Computed values

crystal  system  functional  remark  log₁₀ of the net reaction rate per surface site (s⁻¹) at 150 °C, side reactions ignored  log₁₀ of the net reaction rate per surface site (s⁻¹) at 250 °C, side reactions ignored  log₁₀ of the net reaction rate per surface site (s⁻¹) at 350 °C, side reactions ignored  log₁₀ of the net reaction rate per surface site (s⁻¹) at 450 °C, side reactions ignored
amorphous Si3N4 with 4.3 NH2 and 4.3 NH per nm²  reaction N-H* + Ru(chd)(CO)3 → N-Ru(CO)3(chd·H)* (Ru(chd)(CO)3 = tricarbonyl(1,3-cyclohexadiene)ruthenium), 1.16 nm² cell, gas at 10 Pa  transition-state theory on HSE06-D3(BJ)//r²SCAN+rVV10  r2SCAN+rVV10 missed its lab check on sticking probabilities; a lower path may exist; its edge-sharing tetrahedra may be unusually reactive; one patch of a glass that a learned potential made; the product can fall back, so it assumes a further step that takes 1 s; the slab has a lower form; with estimated vibrations  -19.5  -18.3  -17.6  -17.0